First-principles data

Q: What does r²SCAN+rVV10 give for Tl₃VSe₂S₂ in Fmm2, orthorhombic?
A: The formation energy from the elements is -0.68 eV per atom.

In experiments on CaCl2 (Pnnm), the formation enthalpy is -795.4 kJ/mol (298 K).
Task: estimate the vdW-DF-cx result for CaCl2 in Fm-3m.
Answer: formation energy from the elements -2.56 eV per atom